{"formula": "tetragonal YOF", "case": "Y interstitial", "xc": "r2SCAN with HSE06 band edges", "transition level above valence band (+3/+2) [eV]": 3.68, "transition level below conduction band (+3/+2) [eV]": 2.96, "transition level above valence band (+2/+1) [eV]": 4.18, "transition level below conduction band (+2/+1) [eV]": 2.45, "transition level above valence band (+1/0) [eV]": 5.35, "transition level below conduction band (+1/0) [eV]": 1.29}
{"formula": "WGe2", "sg": "I4/mmm, #139", "case": "Sb at infinite dilution", "xc": "r2SCAN meta-GGA", "remark": "it replaces Ge", "heat of solution at saturation [eV]": 1.23, "change of volume [Å³ per solute atom]": 7.7}
{"formula": "ZnSiAsP", "sg": "Cc, #9", "xc": "r2SCAN with HSE06 band edges", "p type limit above valence band [eV]": -0.19, "n type limit below conduction band [eV]": 0.23}
{"formula": "Ag2CdSnSeS3", "sg": "Cm", "case": "Nd on Cd's site, in the growth that favours it most", "xc": "r2SCAN+rVV10 with HSE06 band edges", "formation energy with Fermi level in mid gap [eV]": 1.30}
{"formula": "MgTi2(PO4)3", "sg": "R-3c", "xc": "r2SCAN meta-GGA", "nearest neighbours (P–O) [Å]": 1.53, "nearest neighbours (Ti–O) [Å]": 1.90, "nearest neighbours (Mg–O) [Å]": 2.15}
{"formula": "Ba6Te3SeS2", "sg": "C2/m, #12", "case": "N substituting for Se", "xc": "r2SCAN+rVV10 with HSE06 band edges", "transition level above valence band (+1/0) [eV]": 0.30, "transition level below conduction band (+1/0) [eV]": 2.05, "transition level above valence band (0/-1) [eV]": 1.31, "transition level below conduction band (0/-1) [eV]": 1.04}
{"formula": "β-Ga2O3", "sg": "C2/m", "case": "Hf on Ga's site", "xc": "HSE06 hybrid DFT", "net spin moment (charge +1) [μB]": 0}
{"formula": "Y2Cu2In", "sg": "P4/mbm", "case": "(110) surface, ending in half a plane of Y over Cu", "xc": "r2SCAN meta-GGA", "work function [eV]": 3.62}
{"formula": "ZrSrBr6", "sg": "C2/m, #12", "xc": "r2SCAN+rVV10", "exfoliation energy [meV/Å²]": 12.0, "exfoliation energy [meV/atom]": 71, "layer ionisation energy [eV]": 7.40, "layer electron affinity [eV]": 4.33, "layer thickness between outermost nuclei [Å]": 3.78}
{"formula": "4M-YSeF", "case": "Se-on-F antisite defect, Wyck. 2e, frac. coords 0.55 0.25 0.04, defect's lowest-energy growth limit", "xc": "r2SCAN with HSE06 band edges", "formation energy with Fermi level in mid gap [eV]": 1.83}
{"formula": "CuAu-I ordered GaInAs2", "sg": "P-4m2, #115", "case": "In vacancy defect, ordered arrangement of the alloy atoms", "xc": "HSE06 hybrid DFT", "remark": "v_In can rearrange into a lower defect; at or just beyond a band edge in HSE06", "transition level above valence band (-2/-3) [eV]": 0.65, "transition level below conduction band (-2/-3) [eV]": -0.02}
{"formula": "kermesite (Sb2OS2)", "sg": "P-1", "case": "O vacancy, site 2i at 0.07 0.91 0.07, in the growth that favours it most", "xc": "r2SCAN+rVV10 with HSE06 band edges", "remark": "further charges may be stable", "formation energy with Fermi level in mid gap [eV]": 0.09}